| Compound | Symmetry | Case | experimental value | Theory | Remark | Result |
|---|---|---|---|---|---|---|
| Ag2CdSe2 (silver cadmium selenide) | P-3m1 | - | - | r²SCAN+rVV10 | - | formation energy -0.31 eV/atom |
| NaMnCrF6 (sodium manganese chromium fluoride) | P42nm | - | NaMnCrF6 (P321): density = 3.52 g/cm³ (single crystal) | PBE | - | density 3.44 g/cm³; cohesive energy 4.39 eV/atom |
| CeCrOsO6 (cerium chromium osmium oxide) | P21/c | - | - | r²SCAN+U | - | largest atomic moment 2.33 μB; magnetisation 0.00 T |
| CIZr | C2/m | - | - | r²SCAN+rVV10 | - | volume 21.2 Å³/atom |
| TlMn2F6 (thallium manganese fluoride) | Fm-3m | - | - | r²SCAN | - | volume 14.7 Å³/atom |
| AsSiTh | P4/nmm | - | - | r²SCAN+rVV10 | - | density 7.95 g/cm³; cohesive energy 5.55 eV/atom; states at Fermi level 0.543 per eV per atom |
| Na4SrP2 (sodium strontium phosphide) | R-3m | - | - | LAK | - | formation energy -0.64 eV/atom |
| Mn2FeO6 (manganese iron oxide) | P42/mnm | - | - | r²SCAN+U | the magnetic order is undecided | largest atomic moment 3.37 μB; magnetisation 0.27 T; lead of parallel spins over the best other order -8.4 meV per magnetic atom |
| Hf4CoNi | I422 | no spin | - | r²SCAN | - | density 12.96 g/cm³; cohesive energy 6.05 eV/atom; states at Fermi level 1.37 per eV per atom |
| Ca2Pt3Sn intermetallic | P6/mmm | - | - | r²SCAN | - | volume 22.5 Å³/atom |
| Cl2HKV | Cmcm | - | - | r²SCAN+U+rVV10 | - | density 2.60 g/cm³; energy above competing phases 38 meV/atom |
| Mn6RhGa | P4/mmm | - | - | r²SCAN | - | largest atomic moment 3.80 μB; magnetisation 0.03 T; size of the spin polarisation at Fermi level 39 %; lead of parallel spins over the best other order -188 meV per magnetic atom |